Relaxed structures from a DFT study of an ordered monolayer of the phosphonic acid C8H19O3P (R-PO(OH)2 → RPO3* + H2, R = octyl) on bare Ag(111)

They can include metastable forms, forms that only their symmetry keeps from distorting, and reference structures, such as a clean host or a free molecule. Many lattices were held, and may come from another functional. Learned potentials proposed many of the starting structures, and made any amorphous part.

A slab (12 Ag, 8 C, 17 H, 3 O and 1 P atoms), relaxed in rev-vdW-DF2 with the first 6 atoms held:
41
Lattice="-4.3238 2.4964 0 0 -4.9927 0 0 0 42" pbc="T T F"
Ag 0 -3.328 1
Ag -1.441 -0.832 1
Ag -2.882 1.664 1
Ag -2.883 -1.664 3.354
Ag 0 -1.664 3.354
Ag -1.441 0.832 3.354
Ag -1.364 -2.459 5.745
Ag -2.877 -0.085 5.704
Ag -0.074 0.04 5.758
Ag -2.859 1.577 7.775
Ag -0.024 -3.38 8.346
Ag -1.378 -0.833 8.391
O -2.806 -2.128 9.705
O -4.09 0.699 9.99
O -1.526 0.71 10.22
P -2.836 1.485 10.463
H -1.889 -1.285 12.092
C -3.074 -3.092 12.203
H -4.074 -2.621 12.224
H -1.04 -2.652 12.821
C -2.02 -2.142 12.778
H -3.138 0.961 12.779
H -3.418 -1.159 14.1
H -1.276 0.185 14.143
C -2.427 -1.65 14.169
H -2.575 -2.519 14.841
C -1.436 -0.683 14.812
H -0.448 -1.175 14.907
H -2.876 0.314 16.081
H -0.736 -3.354 16.207
C -1.895 -0.19 16.184
H -2.074 -1.06 16.844
C -0.91 -4.231 16.861
H -4.25 -2.234 16.959
H -2.35 -3.242 18.133
C -1.375 -3.754 18.237
H -0.186 -1.927 18.303
C -0.375 -2.822 18.917
H -1.563 0.36 18.881
H -3.73 -0.83 19.069
H -0.736 -2.484 19.902

A slab (12 Ag, 8 C, 17 H, 3 O and 1 P atoms), relaxed in rev-vdW-DF2 with the first 6 atoms held:
41
Lattice="-4.3238 2.4964 0 0 -4.9927 0 0 0 42" pbc="T T F"
Ag 0 -3.328 1
Ag -1.441 -0.832 1
Ag -2.882 1.664 1
Ag -2.883 -1.664 3.354
Ag 0 -1.664 3.354
Ag -1.441 0.832 3.354
Ag -1.462 -2.539 5.721
Ag -2.9 0.029 5.708
Ag -4.286 -2.503 5.773
Ag -1.564 -0.838 7.914
Ag -0.042 -3.268 8.03
Ag -2.785 1.605 8.477
O -0.496 -1.353 9.757
O -3.572 -1.665 9.917
O -1.776 0.796 10.392
P -0.457 0.032 10.513
H -1.259 -2.185 12.197
C -0.074 -0.376 12.229
H -3.401 1.647 12.189
H -4.304 -1.926 12.792
C -1.108 -1.313 12.86
H -2.086 -0.799 12.918
H -4.013 0.217 14.176
H -1.847 -3.599 14.266
C -0.675 -1.778 14.252
C -1.671 -2.724 14.922
H -0.513 -0.896 14.904
H -2.652 -2.218 15.017
H -0.228 -3.708 16.198
C -1.209 -3.202 16.299
H -2.372 -0.035 16.342
H -1.026 -2.324 16.948
C -2.193 0.847 16.988
H -3.176 1.349 17.088
H -0.744 -0.132 18.258
H -2.903 -1.455 18.438
C -1.721 0.377 18.365
H -1.534 -3.735 19.006
C -2.713 -0.559 19.052
H -3.684 -0.06 19.211
H -2.344 -0.896 20.034

A slab (28 Ag, 16 C, 34 H, 6 O and 2 P atoms), relaxed in rev-vdW-DF2 with the first 14 atoms held:
86
Lattice="-10.089 -2.4964 0 0 -4.9927 0 0 0 42" pbc="T T F"
Ag -7.206 -5.825 1
Ag -4.324 -5.825 1
Ag -8.648 -3.328 1
Ag -5.765 -3.328 1
Ag -2.882 -3.328 1
Ag 0 -3.328 1
Ag -1.441 -0.832 1
Ag -8.648 -6.657 3.354
Ag -7.206 -4.161 3.354
Ag -4.324 -4.161 3.354
Ag -1.441 -4.161 3.354
Ag -5.765 -1.664 3.354
Ag -2.883 -1.664 3.354
Ag 0 -1.664 3.354
Ag -8.642 -5.014 5.733
Ag -5.829 -5.01 5.723
Ag -2.911 -4.97 5.703
Ag -7.222 -2.499 5.747
Ag -4.328 -2.524 5.741
Ag -1.505 -2.512 5.718
Ag -0.033 -0.021 5.706
Ag -4.373 -5.754 7.923
Ag -0.068 -3.241 7.939
Ag -8.606 -3.32 8.028
Ag -5.814 -3.339 8.041
Ag -1.589 -0.817 8.014
Ag -7.213 -5.821 8.333
Ag -2.871 -3.338 8.506
O -0.073 -0.965 9.658
O -8.912 -6.258 9.893
O -3.402 -1.155 9.944
O -4.757 -3.295 9.979
O -5.972 -6.034 10.197
O -1.366 -3.795 10.187
P -0.055 -4.566 10.403
P -4.689 -1.824 10.528
H -8.72 -4.243 11.688
H -7.764 -2.817 12.115
C -9.908 -2.482 12.139
H -3.336 -3.754 12.22
C -4.526 -1.948 12.329
C -8.683 -3.376 12.373
H -2.39 -2.299 12.499
H -0.743 -0.504 12.451
H -9.846 -6.534 12.713
H -4.475 -5.912 12.728
H -5.476 -2.387 12.686
C -3.334 -2.801 12.781
H -7.516 -5.675 13.423
C -8.633 -3.862 13.82
H -6.514 -4.311 13.923
H -2.227 -4.918 14.112
C -7.48 -4.817 14.122
H -9.59 -4.37 14.058
C -3.36 -3.089 14.286
H -4.326 -3.566 14.546
H -1.249 -3.506 14.525
H -8.581 -2.993 14.506
C -2.218 -4.001 14.734
H -3.33 -2.14 14.856
H -6.395 -2.144 15.267
C -7.519 -5.311 15.567
H -8.489 -5.817 15.747
H -5.411 -5.759 15.767
C -6.384 -6.259 15.942
H -1.128 -1.231 15.954
C -2.27 -4.403 16.208
H -7.509 -4.439 16.25
H -3.237 -4.902 16.417
H -0.158 -4.827 16.427
C -1.126 -0.34 16.613
H -2.254 -3.497 16.844
H -5.317 -3.582 17.134
C -6.459 -1.74 17.394
H -7.433 -2.241 17.558
H -4.343 -2.193 17.656
C -5.322 -2.686 17.776
H -0.005 -2.613 17.809
H -6.456 -5.853 18.064
C -1.186 -0.795 18.071
H -9.148 -3.701 18.335
H -2.148 -1.311 18.251
C -0.028 -1.718 18.453
H -1.19 -4.9 18.73
H -5.402 -3.022 18.822
H -0.103 -2.057 19.498

A slab (28 Ag, 16 C, 34 H, 6 O and 2 P atoms), relaxed in rev-vdW-DF2 with the first 14 atoms held:
86
Lattice="-10.089 -2.4964 0 0 -4.9927 0 0 0 42" pbc="T T F"
Ag -7.206 -5.825 1
Ag -4.324 -5.825 1
Ag -8.648 -3.328 1
Ag -5.765 -3.328 1
Ag -2.882 -3.328 1
Ag 0 -3.328 1
Ag -1.441 -0.832 1
Ag -8.648 -6.657 3.354
Ag -7.206 -4.161 3.354
Ag -4.324 -4.161 3.354
Ag -1.441 -4.161 3.354
Ag -5.765 -1.664 3.354
Ag -2.883 -1.664 3.354
Ag 0 -1.664 3.354
Ag -8.644 -5.013 5.734
Ag -5.829 -5.01 5.722
Ag -2.91 -4.971 5.701
Ag -7.222 -2.499 5.744
Ag -4.328 -2.524 5.739
Ag -1.505 -2.513 5.721
Ag -0.032 -0.02 5.708
Ag -4.371 -5.752 7.922
Ag -0.063 -3.237 7.948
Ag -8.601 -3.316 8.027
Ag -5.811 -3.334 8.038
Ag -1.587 -0.814 8.013
Ag -7.209 -5.816 8.328
Ag -2.867 -3.338 8.501
O -0.07 -0.977 9.655
O -8.892 -6.283 9.899
O -3.385 -1.155 9.946
O -4.75 -3.289 9.972
O -5.953 -6.022 10.185
O -1.345 -3.796 10.179
P -0.044 -4.58 10.403
P -4.677 -1.82 10.524
H -8.726 -4.265 11.684
H -7.766 -2.849 12.129
C -9.909 -2.503 12.138
H -3.347 -3.77 12.193
C -4.522 -1.955 12.325
C -8.69 -3.404 12.375
H -0.749 -0.523 12.441
H -2.391 -2.331 12.511
H -9.847 -6.558 12.718
H -4.458 -5.923 12.732
H -5.479 -2.385 12.675
C -3.343 -2.829 12.773
H -7.523 -5.705 13.406
C -8.654 -3.903 13.818
H -6.535 -4.347 13.947
H -9.612 -4.416 14.042
H -2.262 -4.977 14.08
C -7.502 -4.859 14.121
C -3.388 -3.147 14.27
H -4.359 -3.626 14.508
H -1.281 -3.576 14.523
H -8.611 -3.042 14.513
C -2.254 -4.07 14.715
H -3.363 -2.209 14.86
H -6.43 -2.208 15.248
C -7.561 -5.38 15.556
H -8.532 -5.89 15.713
H -5.454 -5.829 15.778
C -6.429 -6.332 15.934
H -1.186 -1.323 15.914
C -2.322 -4.493 16.183
H -7.563 -4.52 16.255
H -3.292 -4.993 16.375
H -0.213 -4.928 16.408
C -1.184 -0.439 16.584
H -2.311 -3.597 16.832
H -5.374 -3.664 17.106
C -6.525 -1.831 17.378
H -7.501 -2.333 17.522
H -4.413 -2.283 17.671
C -5.393 -2.78 17.764
H -0.091 -2.738 17.76
C -1.252 -0.909 18.037
H -6.531 -5.951 18.059
H -2.22 -1.417 18.209
H -9.219 -3.841 18.297
C -0.105 -1.848 18.411
H -1.248 -5.021 18.705
H -5.491 -3.135 18.803
H -0.183 -2.193 19.453

A slab (28 Ag, 16 C, 34 H, 6 O and 2 P atoms), relaxed in rev-vdW-DF2 with the first 14 atoms held:
86
Lattice="-10.089 -2.4964 0 0 -4.9927 0 0 0 42" pbc="T T F"
Ag -7.206 -5.825 1
Ag -4.324 -5.825 1
Ag -8.648 -3.328 1
Ag -5.765 -3.328 1
Ag -2.882 -3.328 1
Ag 0 -3.328 1
Ag -1.441 -0.832 1
Ag -8.648 -6.657 3.354
Ag -7.206 -4.161 3.354
Ag -4.324 -4.161 3.354
Ag -1.441 -4.161 3.354
Ag -5.765 -1.664 3.354
Ag -2.883 -1.664 3.354
Ag 0 -1.664 3.354
Ag -8.644 -5.018 5.724
Ag -5.829 -5.006 5.72
Ag -2.902 -4.973 5.715
Ag -7.216 -2.497 5.736
Ag -4.325 -2.523 5.737
Ag -1.499 -2.507 5.732
Ag -0.039 -0.019 5.714
Ag -4.377 -5.747 7.923
Ag -8.59 -3.317 7.998
Ag -5.814 -3.332 8.039
Ag -0.032 -3.238 7.954
Ag -1.579 -0.82 8.061
Ag -7.224 -5.819 8.328
Ag -2.862 -3.333 8.382
O -10.076 -3.462 9.659
O -4.653 -3.285 9.926
O -3.271 -1.156 9.946
O -8.79 -6.281 9.973
O -5.836 -6.008 10.115
O -1.258 -3.767 10.075
P -10.065 -7.058 10.396
P -4.575 -1.819 10.489
H -8.742 -4.237 11.723
C -9.956 -2.487 12.143
H -3.322 -3.795 12.169
H -7.816 -2.828 12.256
C -4.485 -1.972 12.293
C -8.751 -3.392 12.435
H -0.812 -0.508 12.384
H -5.46 -2.392 12.603
H -2.368 -2.371 12.564
H -9.925 -6.547 12.733
H -4.423 -5.946 12.715
C -3.334 -2.868 12.771
H -7.613 -5.702 13.448
C -8.783 -3.927 13.864
H -9.744 -4.457 14.028
H -2.31 -5.046 14.086
H -6.666 -4.343 14.06
C -7.63 -4.876 14.186
C -3.446 -3.218 14.258
H -4.425 -3.705 14.441
H -1.35 -3.65 14.584
H -8.782 -3.087 14.585
C -2.329 -4.148 14.733
H -3.45 -2.294 14.869
H -6.567 -2.246 15.253
C -7.721 -5.44 15.603
H -8.69 -5.966 15.722
H -5.613 -5.874 15.839
C -6.584 -6.392 15.966
H -1.292 -1.415 15.951
C -2.446 -4.592 16.192
H -3.418 -5.101 16.344
H -7.745 -4.604 16.328
H -0.343 -5.015 16.477
C -1.315 -0.533 16.623
H -2.464 -3.704 16.852
H -5.517 -3.751 17.067
C -6.688 -1.939 17.393
H -7.66 -2.455 17.512
H -4.574 -2.38 17.685
C -5.549 -2.89 17.755
H -0.23 -2.823 17.823
H -6.708 -6.082 18.102
C -1.419 -1.008 18.072
H -2.386 -1.526 18.216
H -9.39 -3.917 18.395
C -0.273 -1.936 18.477
H -1.443 -5.121 18.743
H -5.651 -3.282 18.779
H -0.379 -2.288 19.515

A slab (16 Ag, 8 C, 17 H, 3 O and 1 P atoms), relaxed in rev-vdW-DF2 with the first 8 atoms held:
45
Lattice="2.8826 4.9927 0 -2.8826 4.9927 0 0 0 42" pbc="T T F"
Ag 0 1.664 1
Ag -1.441 4.161 1
Ag 1.441 4.161 1
Ag 0 6.657 1
Ag 0 3.329 3.354
Ag -1.441 5.825 3.354
Ag 1.441 5.825 3.354
Ag 0 8.321 3.354
Ag -1.417 2.496 5.737
Ag 1.423 2.479 5.717
Ag -0.004 4.983 5.67
Ag -0.005 0.028 5.752
Ag -0.041 6.669 7.944
Ag -1.473 4.126 8.017
Ag 1.456 4.122 7.98
Ag 0.052 1.642 8.723
O 0.922 6.002 9.84
O 0.72 3.471 10.126
O -1.402 4.943 10.133
P 0.1 4.843 10.519
H 0.146 7.258 11.896
C 0.313 5.126 12.29
H 1.392 4.969 12.468
C -0.1 6.549 12.707
H -1.198 6.598 12.831
H -0.229 4.347 12.853
H 0.406 9.108 13.555
H 1.704 6.944 13.82
C 0.609 7 13.985
C 0.243 8.422 14.41
H -0.841 8.475 14.635
H 0.393 6.297 14.813
H -2.079 6.039 15.225
H -0.759 3.892 15.37
C -1.839 3.922 15.616
C -2.214 5.333 16.069
H 2.471 5.365 16.317
H 0.907 8.211 16.459
H 1.232 2.965 16.889
H -0.328 5.788 17.026
C -1.407 5.823 17.273
C 1.092 2.244 17.711
H 0.031 2.29 18.011
H -1.548 5.119 18.114
H -1.184 7.579 18.565

A slab (16 Ag, 8 C, 17 H, 3 O and 1 P atoms), relaxed in rev-vdW-DF2 with the first 8 atoms held:
45
Lattice="2.8826 4.9927 0 -2.8826 4.9927 0 0 0 42" pbc="T T F"
Ag 0 1.664 1
Ag -1.441 4.161 1
Ag 1.441 4.161 1
Ag 0 6.657 1
Ag 0 3.329 3.354
Ag -1.441 5.825 3.354
Ag 1.441 5.825 3.354
Ag 0 8.321 3.354
Ag -0.004 0.027 5.748
Ag -1.417 2.493 5.735
Ag 1.423 2.479 5.724
Ag -0.002 4.982 5.669
Ag -1.468 4.126 8.005
Ag 1.467 4.122 7.981
Ag -0.038 6.669 7.952
Ag 0.053 1.644 8.653
O 0.949 5.904 9.799
O 0.709 3.387 10.135
O -1.391 4.892 10.123
P 0.108 4.771 10.507
H 0.155 7.215 11.842
C 0.332 5.089 12.269
H 1.412 4.938 12.442
C -0.081 6.517 12.665
H -0.204 4.319 12.849
H -1.178 6.565 12.798
H 0.436 9.09 13.487
H 1.734 6.927 13.749
C 0.642 6.985 13.929
C 0.277 8.409 14.346
H -0.805 8.462 14.577
H 0.437 6.289 14.765
H -2.034 6.031 15.152
H -0.721 3.883 15.298
C -1.8 3.915 15.546
C -2.176 5.326 15.995
H 2.509 5.36 16.236
H 0.948 8.207 16.393
H 1.273 2.958 16.826
H -0.296 5.778 16.963
C -1.375 5.814 17.203
C 1.123 2.233 17.643
H 0.061 2.281 17.934
H -1.522 5.108 18.042
H -1.161 7.562 18.504

A slab (16 Ag, 8 C, 17 H, 3 O and 1 P atoms), relaxed in rev-vdW-DF2 with the first 8 atoms held:
45
Lattice="2.8826 4.9927 0 -2.8826 4.9927 0 0 0 42" pbc="T T F"
Ag 0 1.664 1
Ag -1.441 4.161 1
Ag 1.441 4.161 1
Ag 0 6.657 1
Ag 0 3.329 3.354
Ag -1.441 5.825 3.354
Ag 1.441 5.825 3.354
Ag 0 8.321 3.354
Ag -1.438 2.5 5.682
Ag 1.427 2.517 5.723
Ag 0.022 4.985 5.729
Ag 2.869 4.971 5.748
Ag 0.037 6.678 7.95
Ag -0.022 1.686 7.992
Ag -1.429 4.141 8.006
Ag 1.425 4.21 8.771
O -0.86 7.164 9.933
O -0.126 0.779 10.115
O -0.709 4.601 10.103
P -1.51 5.867 10.532
H 1.174 3.196 12.055
C -1.371 6.06 12.325
H -0.288 5.969 12.527
C 0.991 2.427 12.826
H -1.867 5.206 12.817
H -0.106 2.384 12.96
H 1.466 4.974 13.724
H -0.106 7.821 13.961
C -1.202 7.856 14.12
C 1.295 4.274 14.566
H 0.208 4.317 14.778
H -1.413 7.134 14.933
H -1.032 1.882 15.399
H -2.603 4.724 15.555
C 2.078 4.757 15.786
C 1.703 6.168 16.239
H 0.621 6.203 16.477
H 1.929 4.05 16.625
H -0.607 3.797 17.078
H 0.7 1.62 17.212
C -0.381 1.657 17.451
C -0.762 3.071 17.893
H 1.057 8.115 18.181
H -0.53 0.95 18.288
H -0.164 3.403 18.756
